We ran PBE0-D3(BJ)/SMD//B3LYP-D4 on the oxidation of the Si–Ge bond in the SiGe cluster model SiF3-Ge(GeH3)3 by H2O2 in aqueous solution (3 additional explicit water molecules, 1 M etchant, stepwise oxidation) (remark: this method missed its lab check) and found that its complexation free energy at 25 °C (reactant complex minus separated reactants) is 34.7 kJ mol⁻¹, its ΔG‡(TS1) vs. separated reactants (Si–O formation + H transfer, 25 °C) is 35.8 kJ mol⁻¹, its ΔG(INT) vs. separated reactants (adduct, 25 °C) is 32.4 kJ mol⁻¹, its free energy of the second transition state (formation of the Ge-O bond, cleavage of the Si-Ge and O-O bonds and hydrogen transfer) with respect to the isolated reactants at 25 °C is 48.8 kJ mol⁻¹ and its free energy of the product complex with respect to the isolated reactants at 25 °C is -411.5 kJ mol⁻¹.
We ran ωB97M-V/C-PCM//B3LYP-D4 on the reaction in water in which ethaneperoxoic acid oxidizes the germanium cluster model Ge(GeH3)F2-H at its Ge–H bond (3 additional explicit water molecules, 1 M etchant, stepwise oxidation) (remark: this method missed its lab check) and found that its complexation free energy at 25 °C (reactant complex minus separated reactants) is 23.4 kJ mol⁻¹, its ΔG(INT) vs. separated reactants (adduct, 25 °C) is 50.5 kJ mol⁻¹ and its free energy of the product complex with respect to the isolated reactants at 25 °C is -355.5 kJ mol⁻¹.
We ran PBE0-D3(BJ)/SMD//B3LYP-D4 on Si–O bond cleavage in Si(CH2CH2CF3)(CH3)2-OSiH3 (silylated oxide or low-k film cluster model) by OH⁻ in aqueous solution (microsolvated by 3 extra waters, 1 mol/L etchant, associative route) (remark: this method missed its lab check) and found that its complexation free energy at 25 °C (reactant complex minus separated reactants) is 34.0 kJ mol⁻¹, its free energy of the Si–O bond-forming transition state TS1 relative to the isolated reactants at 25 °C is 77.8 kJ mol⁻¹, its ΔG(INT) vs. separated reactants (adduct, 25 °C) is 73.1 kJ mol⁻¹, its Gibbs free energy of TS2 (Si–O bond cleavage) relative to the separated reactants at 25 °C is 77.9 kJ mol⁻¹ and its free energy of the product complex with respect to the isolated reactants at 25 °C is 4.8 kJ mol⁻¹.
We ran PBE0-D3(BJ)/SMD//B3LYP-D4 on the aqueous cleavage of the Ga-O bond of Ga(OH)2(H2O)-OIn(OH)2(H2O) (a cluster model of an oxide of In, Ga, Zn or Sn, such as IGZO or ITO) by H2O2 (keeping its O-O bond) (explicit solvation by 3 further H2O, 1 mol dm⁻³ etchant, mechanism in which the metal first coordinates the new ligand) (remark: this method missed its lab check; includes the metal's uptake of water; the metal may hold too few waters; forms with a further bridge, which can be much lower, were left out) and found that its complexation free energy at 25 °C (reactant complex minus separated reactants) is -41.5 kJ mol⁻¹, its ΔG‡(TS1) vs. separated reactants (Ga–O formation + H transfer, 25 °C) is -20.3 kJ mol⁻¹, its G(intermediate) − G(separated reactants) at 25 °C (bond intact, new non-aqua ligand on the metal) is -34.8 kJ mol⁻¹ and its Gibbs free energy of TS2 (Ga–O bond cleavage) relative to the separated reactants at 25 °C is 4.7 kJ mol⁻¹.
We ran DLPNO-CCSD(T)/CBS//B3LYP-D4 plus ωB97M-V/SMD solvation on the aqueous cleavage of the Si-O bond of SiH3-OH by acid hydrolysis with H3O⁺ (3 further explicit waters, etchant at 1 mol/L, associative path) (remark: this method missed its lab check; probably too high, as the hydronium must stay beside the bond) and found that its complexation free energy at 25 °C (reactant complex minus separated reactants) is 27.2 kJ mol⁻¹, its ΔG(INT) vs. separated reactants (adduct, 25 °C) is 48.4 kJ mol⁻¹ and its free energy of the product complex with respect to the isolated reactants at 25 °C is 27.6 kJ mol⁻¹.
We ran ωB97M-V/C-PCM//B3LYP-D4 on the aqueous cleavage of the Si-O bond of SiF3-OH by H3PO4 with H3O⁺ (3 further explicit waters, etchant at 1 mol/L, its parts already together, associative path) (remark: this method missed its lab check) and found that its complexation free energy at 25 °C (reactant complex minus separated reactants) is 47.7 kJ mol⁻¹, its free energy of the Si–O bond-forming transition state TS1 relative to the isolated reactants at 25 °C is 50.6 kJ mol⁻¹, its ΔG for forming the first intermediate, an adduct, from the separate reactants at 25 °C is 27.2 kJ mol⁻¹, its Gibbs energy ΔG of transition state 2 (transfer of hydrogen) relative to the infinitely separated reactants at 25 °C is 63.4 kJ mol⁻¹, its ΔG(separated reactants → adduct Int2) at 25 °C is 34.4 kJ mol⁻¹ and its relative Gibbs energy of TS3 (Si-O scission and H transfer, 25 °C, separated reactants = 0) is 75.3 kJ mol⁻¹.
We ran r²SCAN-D4/SMD//B3LYP-D4 on the reaction of aqueous HF2⁻ with Si(SiH3)3-Cl (a cluster model of Si after halogen etching) that breaks the Si-Cl bond (no extra explicit H2O, [etchant] = 1 M, associative mechanism) (remark: this method missed its lab check; with so few waters the separated reactants lie too high, so the etchant seems too reactive) and found that its complexation free energy at 25 °C (reactant complex minus separated reactants) is 24.4 kJ mol⁻¹, its ΔG(INT) vs. separated reactants (adduct, 25 °C) is -14.0 kJ mol⁻¹ and its free energy of the product complex with respect to the isolated reactants at 25 °C is -30.2 kJ mol⁻¹.
When the wet-etch step in which F⁻(aq) cleaves the B-O bond of B(OH)2-OSi(OH)3 (model cluster for borosilicate glass) (no extra explicit H2O, [etchant] = 1 M, associative mechanism) is calculated with r²SCAN-D4/SMD//B3LYP-D4 (remark: this method missed its lab check; with so few waters the separated reactants lie too high, so the etchant seems too reactive), the complexation free energy at 25 °C (reactant complex minus separated reactants) is -74.1 kJ mol⁻¹, the free energy of the B–F bond-forming transition state TS1 relative to the isolated reactants at 25 °C is -37.9 kJ mol⁻¹, the ΔG(INT) vs. separated reactants (adduct, 25 °C) is -74.9 kJ mol⁻¹, the Gibbs free energy of TS2 (B–O bond cleavage) relative to the separated reactants at 25 °C is 5.3 kJ mol⁻¹ and the free energy of the product complex with respect to the isolated reactants at 25 °C is -43.8 kJ mol⁻¹.
We ran PBE0-D3(BJ)/SMD//B3LYP-D4 on HCl-induced splitting of In(NH2)2(NH3)-NHIn(NH2)2(NH3) (InN model cluster) at its In–N bond under aqueous conditions (pathway with the new ligand coordinating to the metal first, 3 additional explicit waters, preformed etchant complex at 1 mol/L) (remark: this method missed its lab check; includes the metal's uptake of water; the metal may hold too few waters; forms with a further bridge, which can be much lower, were left out) and found that its complexation free energy at 25 °C (reactant complex minus separated reactants) is -275.6 kJ mol⁻¹, its free energy of the In–Cl bond-forming transition state TS1 relative to the isolated reactants at 25 °C is -250.4 kJ mol⁻¹, its G(intermediate) − G(separated reactants) at 25 °C (bond intact, new non-aqua ligand on the metal) is -257.2 kJ mol⁻¹, its Gibbs free energy of TS2 (In–N bond cleavage) relative to the separated reactants at 25 °C is -206.9 kJ mol⁻¹ and its free energy of the product complex with respect to the isolated reactants at 25 °C is -237.7 kJ mol⁻¹.
We ran PBE0-D3(BJ)/SMD//B3LYP-D4 on the attack of aqueous OH⁻, accompanied by N(CH3)4⁺, that breaks the Ge–Ge bond of the Ge cluster model Ge(GeH3)2(OH)-GeH3 (3 more waters included explicitly, 1 mol dm⁻³ etchant with its components already associated, proceeds directly with no adduct) (remark: this method missed its lab check) and found that its complexation free energy at 25 °C (reactant complex minus separated reactants) is -2.1 kJ mol⁻¹, its Gibbs free energy of the intermediate (bond cleaved, new group on the central atom) relative to the separated reactants at 25 °C is 50.5 kJ mol⁻¹, its Gibbs energy ΔG of transition state 2 (transfer of hydrogen) relative to the infinitely separated reactants at 25 °C is 74.2 kJ mol⁻¹ and its free energy of the product complex with respect to the isolated reactants at 25 °C is 20.6 kJ mol⁻¹.
We ran LC-ωPBE-D3(BJ)/SMD//B3LYP-D4 on water attack on cluster-modeled In2O3 (InF2(H2O)-OIn(OH)2(H2O)) with In-O bond rupture in aqueous solution (neat H₂O, hydrolytic route, 3 added explicit H₂O) (remark: this method missed its lab check; includes the metal's uptake of water; the metal may hold too few waters; forms with a further bridge, which can be much lower, were left out) and found that its complexation free energy at 25 °C (reactant complex minus separated reactants) is -65.7 kJ mol⁻¹, its Gibbs free energy of activation for In–O bond cleavage at 25 °C relative to the separated reactants is -23.9 kJ mol⁻¹ and its free energy of the product complex with respect to the isolated reactants at 25 °C is -38.6 kJ mol⁻¹.
When the H3PO4-assisted Si-O hydrolysis step in aqueous etching of SiO2 (modeled by the SiF3-OSi(OH)F2 cluster) (microsolvated by 3 extra waters, 1 mol/L etchant, associative route) is calculated with r²SCAN-D4/SMD//B3LYP-D4 (remark: this method missed its lab check), the complexation free energy at 25 °C (reactant complex minus separated reactants) is -4.3 kJ mol⁻¹, the ΔG for forming the first intermediate, an adduct, from the separate reactants at 25 °C is -0.2 kJ mol⁻¹, the Gibbs energy ΔG of transition state 2 (transfer of hydrogen) relative to the infinitely separated reactants at 25 °C is -3.1 kJ mol⁻¹, the ΔG(separated reactants → adduct Int2) at 25 °C is -11.3 kJ mol⁻¹, the Int3 adduct free energy vs. free reactants (25 °C) is 25.0 kJ mol⁻¹ and the ΔG(isolated reactants → Si–O cleavage TS4) at 25 °C is 32.3 kJ mol⁻¹.
We ran DLPNO-CCSD(T)/CBS//B3LYP-D4 plus ωB97M-V/SMD solvation on aqueous-phase scission of the silicon–oxygen bond in Si(OH)2F-OSiH3 (a molecular model for SiO2) by the OH⁻ ion (microsolvated by 4 extra waters, 1 mol/L etchant, associative route) (remark: this method missed its lab check) and found that its complexation free energy at 25 °C (reactant complex minus separated reactants) is -32.2 kJ mol⁻¹, its G_rel of the 1st TS (Si–O formation with 2-fold H transfer, 25 °C, separated reactants as reference) is 33.6 kJ mol⁻¹, its ΔG(INT) vs. separated reactants (adduct, 25 °C) is -22.6 kJ mol⁻¹, its Gibbs free energy of TS2 (Si–O bond cleavage) relative to the separated reactants at 25 °C is 14.2 kJ mol⁻¹ and its free energy of the product complex with respect to the isolated reactants at 25 °C is -20.3 kJ mol⁻¹.
We ran PBE0-D3(BJ)/SMD//B3LYP-D4 on the oxidation of the Si–H bond in the silicon cluster model SiH(SiH3)2–H by HO2⁻ in aqueous solution (2 additional explicit water molecules, 1 M etchant, stepwise oxidation) (remark: this method missed its lab check) and found that its complexation free energy at 25 °C (reactant complex minus separated reactants) is 32.9 kJ mol⁻¹, its free energy of the Si–O bond-forming transition state TS1 relative to the isolated reactants at 25 °C is 36.7 kJ mol⁻¹, its ΔG(INT) vs. separated reactants (adduct, 25 °C) is 30.2 kJ mol⁻¹, its Gibbs energy at 25 °C of the second activated complex (formation of H–O, scission of Si–H and O–O, transfer of hydrogen) taking the separated reactants as zero is 72.7 kJ mol⁻¹ and its free energy of the product complex with respect to the isolated reactants at 25 °C is -406.6 kJ mol⁻¹.
When the aqueous cleavage of the Si-N bond of SiF3-NHSiH3 (a cluster model of silicon nitride) by HF (no further explicit waters, etchant at 1 mol/L, associative path) is calculated with r²SCAN-D4/SMD//B3LYP-D4 (remark: this method missed its lab check), the complexation free energy at 25 °C (reactant complex minus separated reactants) is 17.6 kJ mol⁻¹, the ΔG‡(TS1) vs. separated reactants (Si–F formation + H transfer, 25 °C) is 71.3 kJ mol⁻¹, the ΔG(INT) vs. separated reactants (adduct, 25 °C) is -58.8 kJ mol⁻¹ and the free energy of the product complex with respect to the isolated reactants at 25 °C is -22.8 kJ mol⁻¹.
We ran DLPNO-CCSD(T)/CBS//B3LYP-D4 plus ωB97M-V/SMD solvation on the aqueous cleavage of the Si-H bond of Si(SiH3)3-H (a cluster model of silicon) by HF (2 further explicit waters, etchant at 1 mol/L, associative path) (remark: this method missed its lab check) and found that its complexation free energy at 25 °C (reactant complex minus separated reactants) is 33.6 kJ mol⁻¹, its ΔG(INT) vs. separated reactants (adduct, 25 °C) is 133.4 kJ mol⁻¹, its free energy of the second transition state (Si–H bond breaking with 2 hydrogen transfers) with respect to the isolated reactants at 25 °C is 150.0 kJ mol⁻¹ and its free energy of the product complex with respect to the isolated reactants at 25 °C is -18.6 kJ mol⁻¹.
When aqueous-phase scission of the tantalum–oxygen bond in TaO(OH)2-OTaO(OH)2 (a molecular model for Ta2O5) by the OH⁻ ion (hydrolysis route, +1 explicit H2O, 1 M etchant) is calculated with PBE0-D3(BJ)/SMD//B3LYP-D4 (remark: this method missed its lab check; includes the metal's uptake of water; the metal may hold too few waters; with so few waters the separated reactants lie too high, so the etchant seems too reactive; forms with a further bridge, which can be much lower, were left out), the complexation free energy at 25 °C (reactant complex minus separated reactants) is -103.2 kJ mol⁻¹, the Gibbs free energy of activation for Ta–O bond cleavage at 25 °C relative to the separated reactants is -63.9 kJ mol⁻¹ and the free energy of the product complex with respect to the isolated reactants at 25 °C is -67.9 kJ mol⁻¹.
We ran DLPNO-CCSD(T)/CBS//B3LYP-D4 plus ωB97M-V/SMD solvation on the splitting of the Si–H bond of the silicon-mimicking cluster Si(SiH3)F2-H by a water molecule with NH3 assisting in aqueous media (microsolvated by 3 extra waters, 1 mol/L etchant, associative route) (remark: this method missed its lab check) and found that its complexation free energy at 25 °C (reactant complex minus separated reactants) is 29.6 kJ mol⁻¹, its G_rel of the 1st TS (Si–O formation with 2-fold H transfer, 25 °C, separated reactants as reference) is 39.3 kJ mol⁻¹, its ΔG(INT) vs. separated reactants (adduct, 25 °C) is -9.1 kJ mol⁻¹, its G_rel of the second TS (Si–H bond rupture with H transfer, 25 °C, zero at the isolated reactants) is 52.3 kJ mol⁻¹ and its free energy of the product complex with respect to the isolated reactants at 25 °C is -93.2 kJ mol⁻¹.
When water attack on the Si-O linkage in the Si(OSiH3)3-OH cluster (a model of SiO2), assisted by NH4⁺, in aqueous solution (microsolvated by 3 extra waters, 1 mol/L etchant, associative route) is calculated with ωB97M-V/C-PCM//B3LYP-D4 (remark: this method missed its lab check), the complexation free energy at 25 °C (reactant complex minus separated reactants) is 27.8 kJ mol⁻¹, the G_rel of the 1st TS (Si–O formation with 2-fold H transfer, 25 °C, separated reactants as reference) is 103.2 kJ mol⁻¹, the ΔG(INT) vs. separated reactants (adduct, 25 °C) is 100.4 kJ mol⁻¹ and the free energy of the product complex with respect to the isolated reactants at 25 °C is 26.2 kJ mol⁻¹.
We ran r²SCAN-D4/SMD//B3LYP-D4 on Si–Si bond oxidation by H2O2 in the presence of HCl in water (Si(SiH3)3-SiH3 cluster model of Si) (3 extra explicit H2O, preassociated etchant at 1 mol/L, concerted oxidation) (remark: this method missed its lab check) and found that its complexation free energy at 25 °C (reactant complex minus separated reactants) is 31.6 kJ mol⁻¹, its ΔGTS relative to separated reactants, 2 Si-O bond formations, Si-Si scission, O-O scission and transfer of 2 H, 25 °C is 96.2 kJ mol⁻¹ and its free energy of the product complex with respect to the isolated reactants at 25 °C is -431.5 kJ mol⁻¹.
When the wet-etch step in which HF and H3O⁺ in water jointly break the Sc-O bond of the Sc2O3 cluster model Sc(OH)F(H2O)-OSc(OH)2(H2O) (pathway with the new ligand coordinating to the metal first, 3 additional explicit waters, preformed etchant complex at 1 mol/L) is calculated with r²SCAN-D4/SMD//B3LYP-D4 (remark: this method missed its lab check; includes the metal's uptake of water; the metal may hold too few waters; forms with a further bridge, which can be much lower, were left out), the complexation free energy at 25 °C (reactant complex minus separated reactants) is -158.2 kJ mol⁻¹.
When Si–O bond scission in Si(GeH3)3-OH, a molecular model of SiGe, via acidic hydrolysis with H3O⁺ in water (microsolvated by 3 extra waters, 1 mol/L etchant, associative route) is calculated with ωB97M-V/C-PCM//B3LYP-D4 (remark: this method missed its lab check; probably too high, as the hydronium must stay beside the bond), the complexation free energy at 25 °C (reactant complex minus separated reactants) is 41.8 kJ mol⁻¹, the ΔG(INT) vs. separated reactants (adduct, 25 °C) is 73.0 kJ mol⁻¹ and the free energy of the product complex with respect to the isolated reactants at 25 °C is 37.9 kJ mol⁻¹.
When In–O bond cleavage in In(OH)2(H2O)-OIn(OH)2(H2O) (a cluster model of In2O3) by H2O2 in aqueous solution with the reagent's O–O bond left intact (explicit solvation by 3 further H2O, 1 mol dm⁻³ etchant, mechanism in which the metal first coordinates the new ligand) is calculated with LC-ωPBE-D3(BJ)/SMD//B3LYP-D4 (remark: this method missed its lab check; includes the metal's uptake of water; the metal may hold too few waters; forms with a further bridge, which can be much lower, were left out), the complexation free energy at 25 °C (reactant complex minus separated reactants) is -41.6 kJ mol⁻¹, the ΔG‡(TS1) vs. separated reactants (In–O formation + H transfer, 25 °C) is -12.6 kJ mol⁻¹, the G(intermediate) − G(separated reactants) at 25 °C (bond intact, new non-aqua ligand on the metal) is -46.3 kJ mol⁻¹, the Gibbs free energy of TS2 (In–O bond cleavage) relative to the separated reactants at 25 °C is -7.4 kJ mol⁻¹ and the free energy of the product complex with respect to the isolated reactants at 25 °C is -15.1 kJ mol⁻¹.
When the aqueous oxidation of the Ge-Si bond of GeH3-SiH3 (a cluster model of SiGe) by ClO⁻ (3 further explicit waters, etchant at 1 mol/L, one-step oxidation) is calculated with PBE0-D3(BJ)/SMD//B3LYP-D4 (remark: this method missed its lab check), the complexation free energy at 25 °C (reactant complex minus separated reactants) is 31.1 kJ mol⁻¹, the Gibbs energy of the transition state relative to the separated reactants (Ge-O forms, Si-O forms, Ge-Si breaks and O-Cl breaks, 25 °C) is 54.0 kJ/mol and the free energy of the product complex with respect to the isolated reactants at 25 °C is -353.1 kJ mol⁻¹.